At the DFT-r2SCAN level, La substituting for Sr in SrYIr4 (F-43m) (1 in 4) shows a density of states within about 0.4 eV of the Fermi level of 0.724 states/eV per atom. At the DFT-r2SCAN level, rhombohedral Rh-Zn compound Rh₃Zn (R3̄m) shows a density of states within about 0.4 eV of the Fermi level of 1.080 states/eV per atom. According to DFT-PBEsol, a fluorine-on-carbon substitution in rocksalt NbC (Fm3̄m) (on 1 of 16 sublattice sites) has a density of states within about 0.4 eV of the Fermi level of 0.336 states/eV per atom. According to DFT-PBEsol, a neutral missing nickel atom (site 2 of 2) in trigonal Ni-Ag-In compound Ni₄Ag₃In₃ (P3̄m1) (30 atoms per supercell) has a density of states within about 0.4 eV of the Fermi level of 0.573 states/eV per atom. At the DFT-r2SCAN level, a neutral missing yttrium atom (site 1 of 2) in orthorhombic lanthanum yttrium telluride (LaY₃Te₄) (Cmmm) (48 atoms per supercell) shows a density of states within about 0.4 eV of the Fermi level of 0.587 states/eV per atom. According to DFT-r2SCAN, monoclinic Mg-Y-Zn-Cd compound MgY₂Zn₃Cd (Cm) has a density of states within about 0.4 eV of the Fermi level of 0.552 states/eV per atom, a shear modulus (Hill average) of 34.04 GPa, a Young's modulus (Hill average) of 87.19 GPa, an energy of mixing from MgY2Zn4 and MgY2Cd4 in the C2/m structure of 24.55 meV/atom, a Poisson's ratio (Hill average) of 0.281 and a longitudinal speed of sound in a polycrystal of 4.399 km/s. According to BLYP, NiAg2Cu5 (Cm) has a density of states within about 0.4 eV of the Fermi level of 0.469 states/eV per atom. According to DFT-HSE06, BaAg2Ge2 (Fmmm) has a density of states within about 0.4 eV of the Fermi level of 0.324 states/eV per atom. At the DFT-r2SCAN level, a silver-on-platinum substitution (next to 8 Al, 1 Cu, 4 Ni and 1 Pt) in monoclinic Pt-Ni-Cu-Al compound Pt₂Ni₃CuAl₆ (Cm) (on 1 of 6 sublattice sites) shows a density of states within about 0.4 eV of the Fermi level of 0.285 states/eV per atom. According to DFT (LDA), trigonal Sr-Ag-In compound Sr₂Ag₆In (P3̄m1) has a density of states within about 0.4 eV of the Fermi level of 0.424 states/eV per atom. According to MS2, Hf substituting for Ti (site 1 of 3) in Li3Ti4O8 (C2/m) (25% Hf) has a density of states within about 0.4 eV of the Fermi level of 0.253 states/eV per atom. At the DFT-r2SCAN level, a neutral Zr interstitial in HfZr2O (Pnna) (32-atom cell) shows a density of states within about 0.4 eV of the Fermi level of 0.557 states/eV per atom.